{"compound": "InGaZnO4 (amorphous, quench rate = 3 K/ps)", "system": "O atom (neighbours Ga at 1.86 Å (which has 4 O), Zn at 1.98 Å (5 O), Ga at 2.09 Å (6 O), In at 2.39 Å (3 O); 3.49 Å from the defect) at an O vacancy (charge 0; the missing O was bonded to 1 In, 1 Ga and 2 Zn; nearest metals In at 1.5 Å, Ga at 1.8 Å, Zn at 2.2 Å, Zn at 2.7 Å and Ga at 3.5 Å), 1 eV broadening applied, energy calibrant: measured ZnO peak", "method": "r2SCAN with a full core hole", "remark": "not checked against measurements; a learned potential made the glass; includes a lasting rearrangement of the glass", "O K-edge XAS peak cross-section (1st of 2 peaks) [Mb]": 1.22, "cross section at the 2nd of 2 maxima in the O K-edge NEXAFS [Mb]": 0.79}